Calculated properties

When Zn6S2Se3Te in P3m1 is calculated with DFT (PBEsol), the lowest optical phonon at the zone centre (negative if imaginary) is 30.07 cm⁻¹, the mean lattice thermal conductivity at 300 K is 9.756 W/(m K), the lattice thermal conductivity across the c axis at 300 K is 10.84 W/(m K) and the mean lattice thermal conductivity at 300 K with a single isotope of each element is 10.13 W/(m K).
We ran PET-OMAD-S+D3(BJ) (machine-learned potential) on Al3In3Sb2As4 in P3m1 (4 GPa) and found that its lowest optical phonon at the zone centre (negative if imaginary) is 22.74 cm⁻¹.